First-principles data

crystal	symmetry	case	theory	remark	result
orthorhombic Y2CsF7	#65	V_F (q = 0) (site 1 of 3), pure-element reservoirs, 40-atom supercell	N12	doubtful: it includes the strain energy of another functional's geometry	defect formation energy 7.09 eV
triclinic In4Ag5	#2	V_Ag (q = 0) (next to 6 Ag and 6 In), 36 atoms/cell	r2SCAN+D3(BJ)-ATM	-	density of states within about 0.4 eV of the Fermi energy 0.328 states/eV per atom
monoclinic Sn2VTi2S10	#12	2D form, 1 monolayer	r2SCAN+D3(BJ)	-	average nearest-neighbor distance 2.417 Å; geometric thickness (center to center of the outermost atoms) 3.180 Å; a-axis lattice constant 3.518 Å; lattice parameter b 30.28 Å
tetragonal CrWB2	#109	-	hybrid DFT (HSE06)	-	density of states within about 0.4 eV of the Fermi energy 0.311 states/eV per atom
monoclinic Ga2CuSc2(010) surface	#12	thickness t = 6.2 Å	DFT (PBEsol)	-	electron work function 4.09 eV
La2ScIr4Ga3	C222	Ba substituting for La, 1 in 6	DFT (r2SCAN)	-	substitution energy E_sub 1.36 eV
Hg4BeTe5	-	(010)-oriented slab, thickness t ≈ 9 Å (ordered-cell indices)	hybrid DFT (HSE06)	-	calculated min. direct gap 1.567 eV
AgAu5	-	(10-10)-oriented slab, ~9 Å thick ({11-20} of the parent hexagonal lattice), outermost Au replaced by Ni	optPBE-vdW	-	electron work function 4.89 eV
Pd2Ag7	P-62m	Li substituting for Ag (13-fold site), 1 in 21	SOGGA	-	density of states within about 0.4 eV of the Fermi energy 0.322 states/eV per atom
orthorhombic PtIr3Ca2Si4	#21	-	r2SCAN+SOC	-	density of states within about 0.4 eV of the Fermi energy 0.428 states/eV per atom
monoclinic Ca5SrS6	#12	Bi_S (site 1 of 2), 1 of 18 replaced	hybrid DFT (HSE06)	-	substitution energy E_sub 4.89 eV
orthorhombic Zn2PdBa(001) surface	#63	thickness t = 11.3 Å	r2SCAN+SOC	-	density of states within about 0.2 eV of the Fermi energy 0.464 states/eV per atom